DFT-PBEsol run on ordered NaGaSe0.5Te1.5 (space group Fmm2), -2.4% biaxial strain in the (010) plane finished: cell volume per atom = 25.6 A^3/atom